Within PET-OMat-S (machine-learned potential), In2Te (Cmcm) (remark: without LO-TO splitting) is found to have a highest-frequency Γ mode without LO–TO splitting of 100 1/cm.

Cu$_2$Ni$_3$Y (P6/mmm, no. 191) (+1.5% biaxial strain in the (0001) plane, other dimensions held) was studied in PBEsol (remark: without LO-TO splitting), where its highest-frequency Γ mode without LO–TO splitting equals 308 1/cm.